Computed values

With r²SCAN, we obtain for rhombohedral AlCu<sub>2</sub>Co(11-20) (R3m) (3.9 Å thick film) a mean density of states in a window of roughly ±0.2 eV centred on E<sub>F</sub> of 0.428 states/eV per atom, a spin polarization around the Fermi energy of -10.07 % and a largest local spin magnetic moment μ<sub>spin</sub> of 1.776 μB.